Calculated properties

According to r²SCAN+rVV10, antipolar orthorhombic (Pbca) Hf0.5Zr0.5O2 with Se on 1.56% of the anion sites (zero pressure, one Hf16Zr16O63Se SQS) has a mean qB(Hf) of 2.71 e, a mean qB(Zr) of 2.68 e, a mean qB(O) of -1.35 e and a mean qB(Se) of -1.02 e. At the r²SCAN+rVV10 level, polar orthorhombic (Pca21) Hf0.5Zr0.5O2 ((101) film at -2% biaxial strain, one quasi-random Hf16Zr16O64 cell) shows a mean qB(Hf) of 2.73 e.